{"compound": "Bi3 In4 P1", "space_group": "P-43m", "method": "DFT-r2SCAN", "density ρ [g/cc]": 6.634, "avg. NN distance r_NN [Å]": 2.738, "lattice parameter a [Å]": 6.539, "mean bond length between the P site and its 4 nearest neighbours [Å]": 2.640}
{"compound": "TiNbC2", "space_group": "Pmm2", "method": "DFT-r2SCAN", "density ρ [g/cc]": 6.090, "avg. NN distance r_NN [Å]": 2.239, "lattice parameter a [Å]": 2.793, "lattice parameter b [Å]": 3.047, "c lattice constant [Å]": 5.280, "mean bond length between the Ti site and its 6 nearest neighbours [Å]": 2.249}
{"compound": "Nb3Ru6In2Ga", "space_group": "Immm", "method": "DFT-r2SCAN", "density ρ [g/cc]": 10.58, "avg. NN distance r_NN [Å]": 2.682, "lattice parameter a [Å]": 4.439, "lattice parameter b [Å]": 6.288, "c lattice constant [Å]": 13.32, "mean separation ⟨d⟩ between gallium and its 8 closest neighbors [Å]": 2.674}
{"compound": "Cd1 Hg1 Mg1 O4 Zn1", "space_group": "Cm", "method": "DFT-r2SCAN", "density ρ [g/cc]": 6.879, "avg. NN distance r_NN [Å]": 2.025, "lattice parameter a [Å]": 11.20, "lattice parameter b [Å]": 3.357, "c lattice constant [Å]": 6.072, "interaxial angle β in the conventional cell [degrees]": 99.27}
{"compound": "CaLiP", "space_group": "P63/mmc", "method": "DFT-r2SCAN", "density ρ [g/cc]": 2.244, "avg. NN distance r_NN [Å]": 2.657, "lattice parameter a [Å]": 4.245, "c lattice constant [Å]": 7.397, "mean bond length between the Li site and its 3 nearest neighbours [Å]": 2.451}
{"compound": "Al2 Pd1 Pt3 Y2", "space_group": "P3m1", "method": "DFT-r2SCAN", "density ρ [g/cc]": 10.28, "avg. NN distance r_NN [Å]": 2.681, "lattice parameter a [Å]": 4.318, "c lattice constant [Å]": 9.242, "mean bond length between the Al site and its 6 nearest neighbours [Å]": 2.603}
{"compound": "AuPd2", "space_group": "I4/mmm", "method": "DFT-r2SCAN", "remark": "doubtful: two programs disagree under PBEsol", "density ρ [g/cc]": 14.33}
{"compound": "Cd1 In1 N1 Sc2", "space_group": "P4/mmm", "method": "DFT-PBEsol", "density ρ [g/cc]": 6.205, "avg. NN distance r_NN [Å]": 2.387, "lattice parameter a [Å]": 4.345, "c lattice constant [Å]": 4.694, "mean bond length between the Cd site and its 2 nearest neighbours [Å]": 2.347}